First-principles data

## body-centered cubic potassium, (111) facet, 12.0 Å thin film
r2SCAN meta-GGA results
remark: doubtful: it includes the strain energy of another functional's geometry
surface energy: 0.14 J/m²
lab value: K (bcc, Im-3m): mean surface energy 0.149 J/m²

## Ni3Fe, (111) film, about 8 Å thick, with Pt for the outermost Ni
r2SCAN meta-GGA results
magnetic moment: 1.15 μB per atom